First-principles data

amorphous SiOCN with 11 at.% H (Si₄₀O₄₀N₁₈C₁₀H₁₄ model), reaction Si-N + HCl → Si-Cl + H-N of one molecule with one Si-N bond, a single 1.81 Å bond taken as typical, Si under attack has 2 Si–O and 2 Si–N bonds, leaving N bridges 3 Si with angles of 106° and 127° to the attacked bond by r²SCAN on r²SCAN+rVV10 geometries (remark: the same calculation in r2SCAN+rVV10 missed its lab check on reaction energies; the glass is a bond-switching model) → ΔE_rxn (vs. free molecule + empty glass, negative = favourable) 1.13 eV
SiH₃Br(a) → SiH₂Br(a) + H(a) on the Mo(110) facet by rev-vdW-DF2 (remark: not checked against measurements) → reaction energy E_rxn, non-interacting separate adsorbates -0.41 eV
*CH₃CCH → *CH₃CC + *H on CoSi₂(111) (Si-terminated) by RPBE//rev-vdW-DF2 (remark: not checked against measurements) → reaction energy E_rxn, non-interacting separate adsorbates 0.77 eV
amorphous HfO2 with 6.7 OH per nm², reaction O-[C3H9Si]* + Hf(NMe2)4 → O-Hf(NMe2)3* + [C3H9Si]NMe2 (Hf(NMe2)4 = tetrakis(dimethylamido)hafnium) at a full inhibitor layer of chlorotrimethylsilane (bound by SiMe3Cl + H* → SiC3H9* + HCl; 2.5 per nm²), less one molecule per cell,, 1.19 nm² cell by ωB97M-V//r²SCAN+rVV10 (remark: not checked against measurements; one patch of a glass that a learned potential made; other bonds change too) → reaction energy to the adsorbed products, relative to the separated reactants -1.49 eV, overall energy change of reaction from isolated reactants to isolated products -0.65 eV